| compound | symmetry | case | theory | result |
|---|---|---|---|---|
| CaAl2PbSi (11-20) surface | P3m1 | 8.7 Å thin film | DFT (PBE) | ionisation energy 3.72 eV |
| InGaSeTe | C2 | - | DFT (PBE) | V/N 30.1 A^3/atom |
| CoNi4Si10 | Immm | Ag_{Ni} defect (site 2 of 2), 1/8 substitution | DFT (PBE) | substitution energy 3.36 eV |
| Rb4GaVF12 | P-3m1 | - | HSEsol | calculated largest E_g near the Fermi energy 2.861 eV; calculated HOMO-LUMO gap 2.861 eV |